DFT results

DFT-r2SCAN run on amorphous InGaZnO4 of low density (5.53 g/cm³), O atom (bonded to 1 In and 3 Zn; 2.94 Å from the defect) at an O vacancy holding two H (charge 0; as two H on metals; the missing O was bonded to 1 In, 1 Ga and 1 Zn; nearest metals Zn at 2.6 Å, In at 2.6 Å, Ga at 2.7 Å, Zn at 2.9 Å and Zn at 3.2 Å) (remark: such values missed their lab check; a learned potential made the glass; the sign means little, as η is near 1) finished: ¹⁷O C_Q = 2.90 MHz, asymmetry parameter of the nuclear quadrupole interaction = 0.93
r²SCAN ΔSCF on r²SCAN+rVV10 geometries run on (101) face of alpha-cristobalite SiO₂ carrying 4.9 hydroxyls per square nanometre as single silanols, C atom (in C2H5Cl3Ta; bonded to 3 H and C) of the adsorbed product of the step O-TaCl4* + BEt3 → O-TaEtCl3* + BEt2Cl (earlier: TaCl5 binds at O-H and loses Cl as HCl), coverage = 0.61/nm2 (remark: not checked against measurements; the product may have lower forms) finished: core-level C 1s binding-energy shift (relative to C bonded to 3 H and C in gaseous BEt3) = 0.04 eV, initial-state part of the C 1s shift (relative to C bonded to 3 H and C in gaseous BEt3) = 0.89 eV, final-state (screening) part of the C 1s shift (relative to C bonded to 3 H and C in gaseous BEt3) = -0.85 eV
r²SCAN+rVV10 run on wurtzite AlN co-doped with Zn (4.17% of cation sites) and Sn (4.17% of cation sites), no applied stress, one SQS realization with cell contents Al₄₄Zn₂Sn₂N₄₈ (remark: this method missed its lab check) finished: ordinary component of the high-frequency dielectric tensor, E ⊥ c = 4.36, electronic contribution-only relative permittivity ε∞,33, 3 ∥ c = 4.56
r²SCAN-D4//ωB97X-D3(BJ) run on the gas-phase dissociative ionization e⁻ + AlMe3(NHMe2) → AlMe2(NHMe2)⁺ + CH3 + 2 e⁻ (remark: not checked against measurements) finished: 0 K thermochemical threshold energy = 8.20 eV
CCSD(T)//ωB97X-D3(BJ) run on gaseous GaH2(OMe), name: dihydrido(methoxo)gallium (remark: not checked against measurements) finished: vertical ionization energy = 10.36 eV, adiabatic ionization energy (AIE) = 9.57 eV, adiabatic electron affinity = 0.22 eV, anion VDE = 1.08 eV
transition-state theory on r²SCAN+rVV10 run on clean (110) surface of molybdenum, trimethylindium adsorbed on a full inhibitor layer of aniline (bound by aniline → C6H6N* + ½ H2; 2.6 per nm²), surface cell area 1.54 nm² (remark: not checked against measurements; with estimated vibrations) finished: Arrhenius E_des for intact molecular desorption at 250 °C = 0.70 eV, log10 of the attempt frequency for molecular desorption in s⁻¹ at 250 °C = 16.3, log10 k_des (k_des in s⁻¹) for desorption of the intact molecule at 150 °C = 8.0, log10 k_des (k_des in s⁻¹) for desorption of the intact molecule at 250 °C = 9.6, log10 k_des (k_des in s⁻¹) for desorption of the intact molecule at 350 °C = 10.7
HSE06-D3//r²SCAN+rVV10 run on GeH₄ on the fully Si–H terminated Si(110) surface, coverage 0.80 × 10¹⁴ cm⁻², molecular state (remark: not checked against measurements) finished: electronic adsorption energy ΔE_ads, exothermic negative = -0.22 eV
r²SCAN+rVV10//rev-vdW-DF2 run on surface reaction CH₃CH_ads → CH₃C_ads + H_ads on TiN(100), N/Ti termination (remark: the same calculation in rev-vdW-DF2 missed its lab check) finished: activation barrier relative to the adsorbed reactant = 1.02 eV
r²SCAN+rVV10 run on amorphous HfO₂ with 6.7 F/nm², etch step *HfF5 + HCl(g) → *HfF5-Cl + H (on 1 O) (HCl splitting its H-Cl bond), at a site where one Hf atom starts bonded to F at 1.89, F at 2.06, F at 2.09, F at 2.15, F at 2.16, O at 1.96 Å, 1.19 nm² cell (remark: one patch of a glass that a learned potential made; one site of one small amorphous model; the surface is metastable, as it has a lower form) finished: transition-state Bader charge of the reacting Hf atom = 2.83 e, transition-state Bader charge of the reacting O atom = -1.35 e, transition-state Bader charge of the reacting Cl atom = -0.51 e, transition-state Bader charge of the reacting H atom = 0.47 e
LAK on r²SCAN geometries run on a-InGaZnO (In:Ga:Zn = 2:3:1), O atom (bonded to 2 Ga and 1 Zn; to 2 Ga and 2 Zn without the defect; 3.21 Å from the defect) at an O vacancy (charge +2; the missing O was bonded to 1 In, 2 Ga and 1 Zn; nearest metals Ga at 1.9 Å, Ga at 2.2 Å, Zn at 2.3 Å, In at 2.7 Å and Ga at 3.0 Å) (remark: such values missed their lab check; a learned potential made the glass) finished: ¹⁷O C_Q = 5.83 MHz
PBEsol on r²SCAN geometries run on boron arsenide (F4̄3m), coherent twin interface on the (111) plane, rotation-type twin, normal tensile strain ε⊥ = 3%, enthalpy at the fixed stress of that strain finished: change in electron potential energy across the fault in the direction of the cation face = -0.016 eV
ωB97M-V//PBE0-D3(BJ) run on gas-phase reaction [InMe2F]2 → 2 InMe2F finished: heat of dissociation at 298 K = 193.3 kJ/mol, Gibbs free energy of reaction at 298 K and 1 bar = 141 kJ/mol, Gibbs free energy of reaction at 500 K and 1 bar = 104 kJ/mol, Gibbs free energy of reaction at 700 K and 1 bar = 67 kJ/mol
DFT-PBEsol run on nickel disilicide, densely packed, square-faceted A step on the (111) facet, CaF2-type, unreconstructed vicinal (223), 15.4 Å wide terraces terminated by a complete Si-Ni-Si trilayer, stoichiometric monolayer-high step, lowest-energy edge (PBEsol, midpoint of the chemical potential range), least coordinated atom Si (CN = 5) finished: relaxation-induced lowering of the step energy E_step per repeat unit along the edge = 248 meV, number of missing neighbors within 2.80 Å per step period, in excess of those of the terraces = 2.67, translational period parallel to the ledge = 3.81 angstrom, step height h = 3.11 angstrom
r²SCAN on r²SCAN+rVV10 geometries run on pristine ruthenium (0001) substrate, C atom (bonded to 3 H and C; one of 4 alike) of intact adsorbed SiH3(NiPr2), coverage = 0.99/nm2 (remark: at best metastable, as a reacted form is lower) finished: ground-state partial charge on C from Bader analysis = -0.01 e, Bader charge on C in the core-hole state, including the charge of the hole = -1.14 e, ΔN_Bader of the adsorbate (core-hole state minus ground state, overestimates charge transfer) = 0.38, spread of the C 1s initial-state shifts across like atoms (highest minus lowest) = 0.25 eV
PBE0-D3(BJ)/SMD//B3LYP-D4 run on aqueous-phase reaction between H₂O₂ and W(O)₂(OH)(OW(O)₂(OH)) producing W(O)₂(OH)₂ and W(O)₂(OH)(OOH), undissociated solutes at 1 mol L⁻¹ in pure water, no explicit solvent molecules (remark: checked against only a few measurements) finished: ΔG at 25 °C = 21.1 kJ/mol
ωB97M-V//ωB97X-D3(BJ) run on gas-phase release of a singly charged fluorine cation from OsO₂F⁺ to form OsO₂ (remark: not checked against measurements) finished: reaction energy for dissociation at 0 K = 12.13 eV
ωB97M-V//ωB97X-D3(BJ) run on gas-phase dissociative electron attachment e⁻ + SeHMe → SeH + CH3⁻ (remark: not checked against measurements) finished: 0 K thermochemical threshold energy = 2.57 eV
rev-vdW-DF2 with HSE06 band edges run on galena (lead sulfide) (Fm3̄m), Taᵢ, Δμi = 0 for all elements, relative to the elemental phases (remark: a lower state may be missing; an unsure finite-size correction; not checked against measurements) finished: defect formation energy with EF halfway between the VBM and CBM = 1.54 eV, preferred defect charge q with the electron chemical potential at mid-gap = 5 e
PBEsol ΔSCF on HSE06 geometries run on amorphous Hf0.5Zr0.5O2 on amorphous SiO2, O atom (bonded to 2 Si at 1.63 Å with an angle of 130°; 5.9 Å into the amorphous SiO2 from the interface) in a stack (remark: atoms' shifts narrowly missed their lab check; one small model of the interface; includes this model's interface dipole) finished: ΔBE(O 1s) vs. the amorphous Hf₀.₅Zr₀.₅O₂ interior mean = 1.95 eV, initial-state contribution to the O 1s core-level shift relative to the mean line inside the amorphous Hf₀.₅Zr₀.₅O₂ = 0.22 eV, core-hole screening contribution to the O 1s shift with respect to the average line in the interior of the amorphous Hf₀.₅Zr₀.₅O₂ = 1.73 eV
r²SCAN+rVV10 run on a free-standing (001) film of 6 cation layers cut from polar orthorhombic (Pca21) Hf0.5Zr0.5O2, polar axis c, Hf and Zr in alternate planes, with 1 × (O added as a peroxide) on each face per 26 Å² cell, faces named by its polarization as cut (remark: not checked against measurements; the film left that phase as it relaxed, and what it became depends on the search) finished: cation sublattice layer spacing L1–L2 (L1 at the positive face of the polarization P) = 2.626 angstrom, cation sublattice layer spacing L2–L3 (L1 at the positive face of the polarization P) = 2.644 angstrom, cation sublattice layer spacing L3–L4 (L1 at the positive face of the polarization P) = 2.623 angstrom, cation sublattice layer spacing L4–L5 (L1 at the positive face of the polarization P) = 2.644 angstrom, cation sublattice layer spacing L5–L6 (L1 at the positive face of the polarization P) = 2.626 angstrom
scalar-relativistic r²SCAN run on an isolated pair of neutral Cr and Se atoms, lowest electronic state found, positive if the Se end is positive finished: μ(R = 0.6 Å) = 1.59 D, μ(R = 0.7 Å) = 1.54 D, μ(R = 0.8 Å) = 1.46 D, μ(R = 0.9 Å) = 0.89 D, μ(R = 1 Å) = -0.30 D, μ(R = 1.1 Å) = 0.71 D
LC-ωPBE-D3(BJ)/SMD//B3LYP-D4 run on wet-etch step in which aqueous HF cleaves the Si-H bond on silicon (modeled as the cluster Si(SiH₃)F₂-H), 3 additional explicit H₂O, etchant at 1 mol L⁻¹, associative reaction path (remark: this method missed its lab check; the change with temperature is unreliable) finished: log10 of the per-bond transition state theory rate in s⁻¹ at 80 °C in 1 M etchant = 3.3
DFT (LDA) run on rs-GaN with 33.3 cation% Zn and 16.7 cation% Nb, no applied stress, one SQS realization with cell contents Ga₂₄Zn₁₆Nb₈N₄₈ (remark: the same calculation in r2SCAN+rVV10 missed its lab check) finished: ΔE relative to wurtzite = 466.5 meV per formula unit
DFT-r2SCAN run on palladium monosilicide (Pnma), complex of one Pd atom on an Si site and one Si vacancy (remark: not checked against measurements; a lower path may exist) finished: migration volume ΔVm (∥ a) = 5.3 Å3, Vineyard attempt frequency along a = 7.9 THz, modulus of the transition state's imaginary vibrational frequency for the jump along the a axis = 2.2 THz